DFT-LDA gives Sc3Zr (P-6m2) a density of states within about 0.2 eV of the Fermi energy of 1.926 states/eV per atom and a mean carrier speed at the Fermi energy of 1.982 10⁵ m/s. HSEsol gives a (001) film of ScTiSi (~7 Å thick, indexed on the ordered crystal's axes) a density of states within about 0.2 eV of the Fermi energy of 0.365 states/eV per atom. HSE12s gives the (101) surface of ScHf4Rh5 (P4/mmm) (12.6 Å film) a density of states within about 0.2 eV of the Fermi energy of 0.567 states/eV per atom. DFT-LDA gives the (110) face of NbRuNiAl (F-43m, #216) (4.3 Å thin film) a density of states within about 0.2 eV of the Fermi energy of 1.119 states/eV per atom. HSE06 hybrid DFT predicts that Zr2MoSi6 (C222, #21) has a density of states within about 0.2 eV of the Fermi energy of 0.203 states/eV per atom. vdW-DF3-opt1 predicts that YCu4Zn2 (I4/mmm) has a density of states within about 0.2 eV of the Fermi energy of 0.466 states/eV per atom. r2SCAN meta-GGA predicts that the (11-20) face of mitrofanovite Pt3Te4 (R-3m, #166) (6.0 Å thin film) has a density of states within about 0.2 eV of the Fermi energy of 0.543 states/eV per atom. DFT-LDA gives the (010) face of ZrPt4Pd (Cmcm, #63) (17.8 Å thin film) a density of states within about 0.2 eV of the Fermi energy of 0.723 states/eV per atom. GGA-PBEsol gives Ti2V2C3 (C2/m, #12) a density of states within about 0.2 eV of the Fermi energy of 0.404 states/eV per atom. GGA-PBEsol gives the (100) face of NiFe (P4/nmm, #129) (4.9 Å thin film) a density of states within about 0.2 eV of the Fermi energy of 1.389 states/eV per atom and a maximum site-projected spin moment of 2.763 Bohr magnetons. HSE06 hybrid DFT predicts that the (100) face of Ca2Ni (Cmcm, #63) (8.3 Å thin film) has a density of states within about 0.2 eV of the Fermi energy of 0.606 states/eV per atom. MS-PBEl predicts that marcasite-type NiSe2 has a density of states within about 0.2 eV of the Fermi energy of 0.585 states/eV per atom. rev-vdW-DF2 gives the (110) surface of Mg3Au4Zn (P4/mmm) (9.2 Å film) a density of states within about 0.2 eV of the Fermi energy of 0.312 states/eV per atom. GGA-PBEsol predicts that the (110) face of ordered RuGe0.25Si0.75 (P4/mmm, #123) (6.2 Å thin film) has a density of states within about 0.2 eV of the Fermi energy of 0.581 states/eV per atom. HSE06 hybrid DFT predicts that the (10-11) face of PdAu2 (R-3m, #166) (3.7 Å thin film) has a density of states within about 0.2 eV of the Fermi energy of 0.418 states/eV per atom. rVV10 predicts that Zr2TaSe5Te (Cm) has a density of states within about 0.2 eV of the Fermi energy of 0.422 states/eV per atom.